First-principles data

We ran harmonic transition-state theory on r²SCAN+rVV10//rev-vdW-DF2 on splitting of Mo(C2H4)F5* into co-products MoF5* and C2H4* on the (110) face of molybdenum (remark: the same calculation in rev-vdW-DF2 missed its lab check on barriers) and found that its log10 k_fwd (s⁻¹) at 200 °C is 12.5, its log10 k_fwd (s⁻¹) at 300 °C is 12.5, its log10 k_fwd (s⁻¹) at 400 °C is 12.6 and its log10 of the reverse rate constant in s⁻¹ at 300 °C, per site at unit coverages is -1.2.
We ran harmonic transition-state theory on optB88-vdW//rev-vdW-DF2 on the reaction CH3C(C)CC(CH3)CO* → CH3C(C)CCCH3* + CO* on Ru(10-11) (remark: the same calculation in rev-vdW-DF2 missed its lab check on barriers) and found that its log10 k_fwd (s⁻¹) at 200 °C is 3.4, its log10 k_fwd (s⁻¹) at 300 °C is 5.3, its log10 k_fwd (s⁻¹) at 400 °C is 6.7 and its log10 of the reverse rate constant in s⁻¹ at 300 °C, per site at unit coverages is 0.0.